Calculated properties

Crystal & Space group & Case & Method & Remark & Result \\
\hline
monoclinic BiLaO$_4$ & C2/c & -0.5% uniaxial strain along [010] & MACE-MPA-0 (machine-learned potential) & - & strain-induced change in total energy 0.135 meV/atom; uniaxial tensile stress (negative in compression) -0.577 GPa \\
tetragonal Al$_3$Pd$_4$La$_2$Si & P$\bar{4}$m2 & +1.6% biaxial strain in the (100) plane & DFT (PBEsol) & - & strain-induced change in total energy 4.822 meV/atom; mean in-plane stress (negative in compression) 2.615 GPa \\
Ag2PdO2 & Immm & -1% biaxial strain in the (010) plane & r2SCAN+rVV10 & - & strain-induced change in total energy 1.520 meV/atom; mean in-plane stress (negative in compression) -1.715 GPa \\
layered perovskite Nb$_2$Sr$_2$O$_7$ & Cmc2$_1$ & -1.5% biaxial strain in the (001) plane & r2SCAN meta-GGA & - & strain-induced change in total energy 4.060 meV/atom; mean in-plane stress (negative in compression) -2.846 GPa \\
In5GaAs3Sb3 & Pmm2 & +1.5% biaxial strain in the (100) plane & DFT (PBEsol) & - & strain-induced change in total energy 4.053 meV/atom; mean in-plane stress (negative in compression) 1.427 GPa \\
orthorhombic Cu$_5$Au & Pmmn & -1.5% uniaxial strain along [001] & PET-OMat-S (machine-learned potential) & - & strain-induced change in total energy 1.031 meV/atom; uniaxial tensile stress (negative in compression) -1.773 GPa \\
orthorhombic CuCo$_6$Ti$_5$ & Immm & -1.5% uniaxial strain along [001] & MACE-MPA-0 (machine-learned potential) & - & strain-induced change in total energy 1.223 meV/atom; uniaxial tensile stress (negative in compression) -2.014 GPa \\
Al3GaBP5 & Cm & -1% uniaxial strain along [001] & PET-OMat-S+D3(BJ) (machine-learned potential) & - & strain-induced change in total energy 0.595 meV/atom; uniaxial tensile stress (negative in compression) -1.063 GPa \\
tetragonal Hg$_5$SeTe$_4$ & I$\bar{4}$m2 & +5.4% shear strain between [001] and [110] & PET-OMat-S (machine-learned potential) & - & strain-induced change in total energy 6.628 meV/atom; σ$_{shear}$ 1.071 GPa \\
trigonal Ga$_5$In$_3$Se$_5$S$_3$ & P3m1 & -0.75% biaxial strain in the (0001) plane & PET-OMat-S+D3(BJ) (machine-learned potential) & - & strain-induced change in total energy 0.890 meV/atom; mean in-plane stress (negative in compression) -0.762 GPa \\
Cu2HgSiSeTe3 & Cm & +3% biaxial strain in the (100) plane, other dimensions held & MACE-MPA-0 (machine-learned potential) & - & strain-induced change in total energy 16.07 meV/atom; mean in-plane stress (negative in compression) 2.896 GPa \\
γ-Li$_3$PO$_4$ & - & +3% biaxial strain in the (010) plane, other dimensions held & r2SCAN+D3(BJ)-ATM & - & strain-induced change in total energy 8.856 meV/atom; mean in-plane stress (negative in compression) 4.644 GPa \\
rhombohedral PtSn$_3$S$_7$Te & R3m & +1% uniaxial strain along [0001] & MACE-MPA-0 (machine-learned potential) & - & strain-induced change in total energy 0.616 meV/atom; uniaxial tensile stress (negative in compression) 0.796 GPa \\
tetragonal CrCs$_2$ClBr$_5$ & I4mm & +2.4% biaxial strain in the (001) plane & PET-OMat-S (machine-learned potential) & - & strain-induced change in total energy 0.765 meV/atom; mean in-plane stress (negative in compression) 0.135 GPa \\
tetragonal IrCoV$_2$Si$_2$ & P$\bar{4}$m2 & -1% uniaxial strain along [110] & PET-MAD-S 1.6 (machine-learned potential) & - & strain-induced change in total energy 0.935 meV/atom; uniaxial tensile stress (negative in compression) -2.190 GPa \\
ε-Ti2N & P42/mnm & +2.4% biaxial strain in the (100) plane & PET-OMAD-S (machine-learned potential) & - & strain-induced change in total energy 12.35 meV/atom; mean in-plane stress (negative in compression) 8.865 GPa \\
tetragonal Pd$_8$W & I4/mmm & +3.6% shear strain between [100] and [001] & EAM (force field) & - & strain-induced change in total energy 3.752 meV/atom; σ$_{shear}$ 2.215 GPa \\
coloradoite (HgTe) & - & -3% biaxial strain in the (110) plane, other dimensions held & PET-MAD-S 1.6 (machine-learned potential) & - & strain-induced change in total energy 17.70 meV/atom; mean in-plane stress (negative in compression) -2.916 GPa \\
rhombohedral MgCaPH & R$\bar{3}$m & +1% biaxial strain in the (0001) plane & PET-MAD-S 1.6 (machine-learned potential) & - & strain-induced change in total energy 1.388 meV/atom; mean in-plane stress (negative in compression) 1.190 GPa \\
InGaP2 & P3m1 & -4.5% biaxial strain in the (0001) plane, other dimensions held & DFT (PBEsol) & - & strain-induced change in total energy 56.62 meV/atom; mean in-plane stress (negative in compression) -9.647 GPa \\
trigonal PbMg$_2$Cl$_6$ & P$\bar{3}$1m & -1.5% biaxial strain in the (0001) plane & r2SCAN meta-GGA & - & strain-induced change in total energy 2.512 meV/atom; mean in-plane stress (negative in compression) -0.990 GPa \\
m-Nb$_{12}$O$_{29}$ & - & +1.6% biaxial strain in the (100) plane & SevenNet-l3i5 (machine-learned potential) & - & strain-induced change in total energy 5.352 meV/atom; mean in-plane stress (negative in compression) 3.628 GPa \\
C & R-3m & +3.6% shear strain between [1-100] and [11-20] & GFN1-xTB (tight binding) & doubtful: the cell may not be fully relaxed & strain-induced change in total energy 14.30 meV/atom; σ$_{shear}$ 14.67 GPa \\
ilmenite-type TiZnO$_3$ & R$\bar{3}$ & +2% biaxial strain in the (0001) plane & DFT (PBEsol) & - & strain-induced change in total energy 9.762 meV/atom; mean in-plane stress (negative in compression) 7.785 GPa \\
monoclinic In$_{2}$GaAlSb$_{2}$As$_{2}$ & Cm, #8 & +1.6% uniaxial strain along [001], other dimensions held & DFT (PBEsol) & - & strain-induced change in total energy 2.030 meV/atom; uniaxial tensile stress (negative in compression) 1.459 GPa \\
orthorhombic Al$_5$GaCo$_6$ & Cmmm & +1% biaxial strain in the (001) plane, other dimensions held & SevenNet-0 (machine-learned potential) & - & strain-induced change in total energy 2.897 meV/atom; mean in-plane stress (negative in compression) 3.924 GPa \\
cubic TaKO$_3$ & Pm$\bar{3}$m & -1% biaxial strain in the (110) plane & DFT (PBEsol) & - & strain-induced change in total energy 3.526 meV/atom; mean in-plane stress (negative in compression) -4.245 GPa \\
Gd2S3-type Y$_2$O$_3$ & Pnma & +1.6% biaxial strain in the (001) plane, other dimensions held & PET-MAD-S 1.6 (machine-learned potential) & - & strain-induced change in total energy 7.340 meV/atom; mean in-plane stress (negative in compression) 5.453 GPa \\
tetragonal URhGa$_{5}$ & P4/mmm, #123 & +1.6% uniaxial strain along [100] & MACE-MPA-0 (machine-learned potential) & - & strain-induced change in total energy 2.443 meV/atom; uniaxial tensile stress (negative in compression) 2.647 GPa \\
monoclinic CoCs$_2$SeSF & Cm & +2% uniaxial strain along [11-20], other dimensions held & DFT (PBEsol) & - & strain-induced change in total energy 2.520 meV/atom; uniaxial tensile stress (negative in compression) 1.768 GPa \\
antifluorite Mg$_2$C & - & -2% uniaxial strain along [111] & vdW-DF-cx & - & strain-induced change in total energy 2.400 meV/atom; uniaxial tensile stress (negative in compression) -2.558 GPa \\
anti-K2NiF4-type K$_4$OBr$_2$ & - & +1% uniaxial strain along [110] & DFT (PBEsol) & - & strain-induced change in total energy 0.173 meV/atom; uniaxial tensile stress (negative in compression) 0.211 GPa \\